HSE06 predicts that Cs₂Bi₂O₅ (space group Imma, no. 74) has a density of 7.51 g/cm3 and an energy above the convex hull of competing phases of 130 meV per atom. r2SCAN predicts that SrPtGe (space group P2₁3, no. 198) has a density of 8.11 g/cm3, an energy above the convex hull of competing phases of -93 meV per atom, a cohesive energy per atom of 4.77 eV per atom and a DOS(EF) of 0.18 per eV per atom. r2SCAN+D4 predicts that Y2Te5 (space group Cmcm) has a density of 6.52 g/cm3, an energy above the convex hull of competing phases of 17 meV per atom and a DOS(EF) of 0.16 per eV per atom. r2SCAN gives ScMo₂O₆ (space group P4₂/mnm, no. 136) a density of 5.34 g/cm3, an energy above the convex hull of competing phases of 60 meV per atom, a cohesive energy per atom of 6.14 eV per atom and a DOS(EF) of 0.16 per eV per atom.